First-principles data

Compound  Space group  Case  Method  Remark  Result
(001) HfFeGe surface  I4/mmm  19.7 Å thick layer  optB86b-vdW  doubtful: it includes the strain energy of another functional's geometry  specific surface energy 1.88 J/m²
ordered Hg0.5Zn0.5Te  P2  cadmium substitutional on zinc (site 2 of 2), on 1 of 6 sublattice sites  DFT-LDA  -  computed gap between the highest occupied and lowest unoccupied levels 0.000 eV
TiW4Si10  I4/mmm  aluminum substitutional on silicon (site 5 of 5), x_Al = 10%  r2SCAN+SOC  -  near-Fermi-level density of states (DOS, window half-width ≈ 0.4 eV) 0.260 states/eV per atom
SrGeN2  P2_1/c  neutral germanium vacancy, supercell size: 32 atoms  DFT (PBEsol)  -  total magnetization of the cell 4 μB; largest atomic spin magnetic moment 0.666 μB
Ti2Ru3Sb2  R3m  Bi substituting for Sb (11-fold site), 1 in 14  PET-OMAD-S+D3(BJ) (machine-learned potential)  -  substitution energy 1.03 eV
Y2Sc4InN7  R-3m  lutetium substitutional on scandium (site 2 of 2), on 1 of 12 sublattice sites  DD-RSH-CAM  -  computed largest energy gap near the Fermi level 1.464 eV; computed gap between the highest occupied and lowest unoccupied levels 1.464 eV
IrGaO4  I4_1md  -  HSE06 hybrid DFT  -  c33 471.1 GPa; c44 114.0 GPa; ν_H 0.312
Hg2ZnS3  Cmc21  -  HSE06 hybrid DFT  -  formation energy from the elements -0.48 eV per atom
TaIr3Al2  P4/mmm  nickel substitutional on aluminum, on 1 of 8 sublattice sites  HSE06 hybrid DFT  -  near-Fermi-level density of states (DOS, window half-width ≈ 0.4 eV) 0.286 states/eV per atom; DOS spin polarization near E_F 0.60 %; largest atomic spin magnetic moment 1.273 μB
V  Im-3m  Ge substituting for V, 1 in 32  r2SCAN meta-GGA  -  a 2.987 Å; average distance from the dopant site to its 8 nearest neighbors 2.646 Å; volumetric strain based on volume per atom 0.081 %
CaAl2Se2Te2  Cccm  -  B1WC  -  computed E_g 2.94 eV
Ba2GeSe4  P2_1/m  tellurium substitutional on selenium (site 2 of 3), on 1 of 16 sublattice sites  HSE06 hybrid DFT  -  computed largest energy gap near the Fermi level 2.305 eV; computed gap between the highest occupied and lowest unoccupied levels 2.305 eV